r²SCAN predicts that orthorhombic Nb<sub>6</sub>Mo<sub>5</sub>Rh (#71) has a maximum ρλ over the transport axes of 11.5 ×10⁻¹⁶ Ω m².

r²SCAN gives tetragonal ScTiCu<sub>4</sub>ZnAl (#123) a maximum ρλ over the transport axes of 15.8 ×10⁻¹⁶ Ω m².

r²SCAN predicts that orthorhombic Cr<sub>2</sub>CoB<sub>2</sub> (#71) has a maximum ρλ over the transport axes of 18.8 ×10⁻¹⁶ Ω m².

r²SCAN predicts that trigonal LaInGe (#156) has a maximum ρλ over the transport axes of 78.7 ×10⁻¹⁶ Ω m².

r²SCAN predicts that tetragonal MgRh<sub>4</sub>Zn<sub>2</sub>Al (#123) has a maximum ρλ over the transport axes of 9.85 ×10⁻¹⁶ Ω m².

r²SCAN gives tetragonal La<sub>2</sub>Ir<sub>3</sub>AgGa<sub>4</sub> (#115) a maximum ρλ over the transport axes of 38.2 ×10⁻¹⁶ Ω m².

r²SCAN gives hexagonal CaMgIn (#189) a maximum ρλ over the transport axes of 162 ×10⁻¹⁶ Ω m².

r²SCAN predicts that hexagonal Sr<sub>7</sub>Au<sub>3</sub> (#186) has a maximum ρλ over the transport axes of 42.2 ×10⁻¹⁶ Ω m².

r²SCAN predicts that tetragonal Sr<sub>2</sub>Pd<sub>3</sub>CuGe<sub>4</sub> (#115) has a maximum ρλ over the transport axes of 36.9 ×10⁻¹⁶ Ω m².

r²SCAN gives orthorhombic HfNiPd (#38) a maximum ρλ over the transport axes of 57.6 ×10⁻¹⁶ Ω m².

r²SCAN gives tetragonal Ca<sub>5</sub>Mg<sub>4</sub>Zn (#123) a maximum ρλ over the transport axes of 12.4 ×10⁻¹⁶ Ω m².

r²SCAN predicts that Ru2HfAl (P4/mmm) has a maximum ρλ over the transport axes of 12.2 ×10⁻¹⁶ Ω m².

r²SCAN predicts that monoclinic HfTa<sub>6</sub>Mo<sub>2</sub> (#12) has a maximum ρλ over the transport axes of 16.1 ×10⁻¹⁶ Ω m².

r²SCAN predicts that rhombohedral InGa<sub>2</sub>Ge (#166) has a maximum ρλ over the transport axes of 8.97 ×10⁻¹⁶ Ω m².

r²SCAN gives Y6ScIn (P4/mmm) a maximum ρλ over the transport axes of 43.0 ×10⁻¹⁶ Ω m².

r²SCAN predicts that tetragonal Ti<sub>9</sub>Zn<sub>2</sub>Al (#123) has a maximum ρλ over the transport axes of 16.3 ×10⁻¹⁶ Ω m².

r²SCAN gives orthorhombic FeGaGe (#70) a maximum ρλ over the transport axes of 18.5 ×10⁻¹⁶ Ω m² and a transport spin polarization P<sub>t</sub> of 52 %.

r²SCAN gives orthorhombic MgHf<sub>6</sub>Rh<sub>5</sub> (#71) a maximum ρλ over the transport axes of 29.2 ×10⁻¹⁶ Ω m².

r²SCAN gives Zr5RuSb2 (I4/mcm) a maximum ρλ over the transport axes of 24.5 ×10⁻¹⁶ Ω m².

r²SCAN predicts that rhombohedral Li<sub>6</sub>PaO<sub>6</sub> (#166) has a maximum ρλ over the transport axes of 67.6 ×10⁻¹⁶ Ω m² and a transport spin polarization P<sub>t</sub> of -99 %.

r²SCAN predicts that Ti3PtC (R-3c) has a maximum ρλ over the transport axes of 30.2 ×10⁻¹⁶ Ω m².

r²SCAN predicts that tetragonal Sc<sub>3</sub>RhGa<sub>2</sub> (#123) has a maximum ρλ over the transport axes of 20.5 ×10⁻¹⁶ Ω m².

r²SCAN gives orthorhombic Zr<sub>4</sub>SiN<sub>2</sub> (#63) a maximum ρλ over the transport axes of 36.3 ×10⁻¹⁶ Ω m².

r²SCAN predicts that monoclinic Ta<sub>2</sub>CoP (#11) has a maximum ρλ over the transport axes of 27.7 ×10⁻¹⁶ Ω m² and a transport spin polarization P<sub>t</sub> of 24 %.

r²SCAN predicts that Ba2PtAu2 (C2/m) has a maximum ρλ over the transport axes of 46.0 ×10⁻¹⁶ Ω m².

r²SCAN gives MgHfZnGa (Pmmm) a maximum ρλ over the transport axes of 19.6 ×10⁻¹⁶ Ω m².

r²SCAN predicts that tetragonal LaRuAs<sub>2</sub> (#139) has a maximum ρλ over the transport axes of 97.6 ×10⁻¹⁶ Ω m².

r²SCAN gives orthorhombic Zr<sub>2</sub>MnNi<sub>2</sub> (#71) a maximum ρλ over the transport axes of 22.9 ×10⁻¹⁶ Ω m².

r²SCAN gives tetragonal Hf<sub>2</sub>ZrNi (#123) a maximum ρλ over the transport axes of 12.3 ×10⁻¹⁶ Ω m².

r²SCAN gives orthorhombic LaNi<sub>2</sub>Ga<sub>5</sub> (#71) a maximum ρλ over the transport axes of 19.1 ×10⁻¹⁶ Ω m².

r²SCAN gives tetragonal CaLa<sub>2</sub>GaO (#123) a maximum ρλ over the transport axes of 33.3 ×10⁻¹⁶ Ω m².

r²SCAN+rVV10 predicts that rhombohedral SnBiAs<sub>2</sub> (#166) has a maximum ρλ over the transport axes of 11.0 ×10⁻¹⁶ Ω m².